Crystal & Symmetry & Method & Result \\
\hline
TiSn$_{2}$Se$_{6}$ & C2/m, No. 12 & r2SCAN+rVV10 & bulk over shear modulus 1.75; longitudinal sound speed 3.22 km/s; transverse sound speed 1.84 km/s; mean sound speed 2.04 km/s; Debye temperature 207 K; minimum lattice thermal conductivity 0.44 W/(m K) \\
Ba8Se3S4 & C2/m & r2SCAN+rVV10 & bulk modulus 38 GPa \\